First-principles data

Q: What does r2SCAN+rVV10 give for the etch step (*Ge)GeHF2 + H2O(g) → *GeH + GeHF2(OH)(g) (H2O breaking the last Ge-Ge back bond) on H-Ge(111) surface with each top Ge atom singly terminated (A_cell = 1.25 nm²) (remark: not checked against measurements)?
A: The adsorption energy ΔE_ads of the unreacted species (more negative = more strongly bound) is -0.34 eV, the energy of the separated products relative to the separated reactants is 0.30 eV, the reaction energy from separated reactants to adsorbed products is 0.07 eV and the desorption energy of the gas-phase product is 0.23 eV.